Simulation summary

## Mn₂VO₆ (P4₂/mnm)
r2SCAN+U results
bulk modulus B_0: 239 GPa

## Fe₃Co₂Si₃ (I4̄2d)
r2SCAN results
bulk modulus B_0: 251 GPa

## Mn₂Pd₂ZnAl (P4/mmm)
r2SCAN results
bulk modulus B_0: 128 GPa

## Ta2Mo2C3 (R-3m)
r2SCAN results
bulk modulus B_0: 301 GPa

## Sc₃Ni₅Cu₇Cd₃ (P3m1)
r2SCAN results
bulk modulus B_0: 138 GPa

## NaFeO₃ (C2/m)
r2SCAN results
bulk modulus B_0: 94 GPa

## MnCo₂As (Fm3̄m)
r2SCAN results
bulk modulus B_0: 197 GPa

## CoPd5Si2 (P21/m)
r2SCAN results
bulk modulus B_0: 164 GPa